Calculated properties

## gas-phase reaction Sn(SiH3)4 → Sn(SiH3)3 + SiH3
PBE0-D3(BJ) results
length of the Sn-Si bond to the dissociating ligand before dissociation: 2.565 Å
Σ(Wiberg-Mayer bond orders) to the leaving ligand: 0.97
relaxed force constant of the cleaved bond, before cleavage: 133 N/m
q_Bader(leaving ligand) in the reactant: -0.04 e
ΔE_elec for dissociation into unrelaxed fragments: 272 kJ mol⁻¹

## gas-phase reaction Sn(SiCl3)Cl3 → SnCl3 + SiCl3
PBE0-D3(BJ) results
length of the Sn-Si bond to the dissociating ligand before dissociation: 2.573 Å
Σ(Wiberg-Mayer bond orders) to the leaving ligand: 0.76
relaxed force constant of the cleaved bond, before cleavage: 138 N/m
q_Bader(leaving ligand) in the reactant: 0.03 e
ΔE_elec for dissociation into unrelaxed fragments: 249 kJ mol⁻¹